First-principles data

reaction Ti(CH3)Cp2* → TiCp2* + CH3* on Si/Ti-terminated C54-TiSi2(131) (axes a < b < c) / rev-vdW-DF2 / Ti-C distance in the transition state (breaking bond): 3.41 Å / magnitude of the transition state's imaginary frequency (rigid slab): 145 cm-1 / net Bader charge on the adsorbate in the transition state: -0.29 e / zero-point correction to the forward barrier: -0.04 eV